According to r2SCAN+rVV10, the (100) surface of Cs2PdI4 (space group P4/mmm) has an E_surf of 0.2 J/m2.